We ran HSE06+D3 on triclinic C₁₄H₁₄N₄O₆ in P1̄ and found that its longest distance from N to its first shell of neighbours is 1.116 Å.

We ran HSE06 hybrid DFT on Ge2N2O in Cmc21 and found that its longest distance from N to its first shell of neighbours is 1.828 Å.

When triclinic nitrogen (N) in P1̄ (+1.5% uniaxial strain along [010]) is calculated with rev-vdW-DF2, the longest distance from N to its first shell of neighbours is 1.111 Å and the mean transverse strain is -0.544 %.

We ran r2SCAN+D3(BJ) on triclinic C₄H₅N₃O₅ in P1̄ (-2.4% biaxial strain in the (001) plane) and found that its longest distance from N to its first shell of neighbours is 1.353 Å.

When monoclinic C₆H₆N₂O₅ in P2₁/c (at 2 GPa) is calculated with HSE06+D3, the longest distance from N to its first shell of neighbours is 1.275 Å and the change in volume is -9.812 %.

We ran r2SCAN+D3(BJ) on triclinic C₆H₄ClN₃ in P1̄ (at 0.5 GPa) and found that its longest distance from N to its first shell of neighbours is 1.396 Å and its change in volume is -3.236 %.

When triclinic C₆H₁₁NO₅ in P1 is calculated with HSE06+D3, the longest distance from N to its first shell of neighbours is 1.051 Å.

When monoclinic tetracyanoethylene (C₆N₄) in P2₁/c (at 6 GPa) is calculated with HSE06+D3, the longest distance from N to its first shell of neighbours is 1.150 Å and the change in volume is -24.35 %.

When monoclinic TlH₂N in P2₁/m (+0.5% biaxial strain in the (001) plane) is calculated with r2SCAN+rVV10, the longest distance from N to its first shell of neighbours is 1.025 Å and the strain normal to the (001) plane is -0.172 %.

We ran r2SCAN meta-GGA on Ti5C4N in Immm and found that its longest distance from N to its first shell of neighbours is 2.169 Å.

We ran HSE06+D3 on triclinic C₁₀H₇F₂N₃O in P1̄ (at 1.5 GPa) and found that its longest distance from N to its first shell of neighbours is 1.432 Å and its change in volume is -8.464 %.

We ran HSE06+D3 on triclinic C₁₀H₉N₃ in P1̄ and found that its longest distance from N to its first shell of neighbours is 1.451 Å.

When triclinic C₆Al₂Cl₁₀N₂S₄ in P1̄ (at 2 GPa) is calculated with r2SCAN+D3(BJ), the longest distance from N to its first shell of neighbours is 1.338 Å and the change in volume is -10.46 %.

When monoclinic C₁₂H₉NOS₂ in P2₁/c (at 1 GPa) is calculated with HSE06+D3, the longest distance from N to its first shell of neighbours is 1.438 Å and the change in volume is -7.322 %.

We ran r2SCAN meta-GGA on monoclinic Ca₂Fe₂N₃ in C2/m (-2.4% uniaxial strain along [010]) and found that its longest distance from N to its first shell of neighbours is 1.927 Å and its mean transverse strain is 0.697 %.

We ran r2SCAN meta-GGA on orthorhombic LaMn₂SiN in Cmcm (+1.5% uniaxial strain along [100]) and found that its longest distance from N to its first shell of neighbours is 1.920 Å and its mean transverse strain is -0.397 %.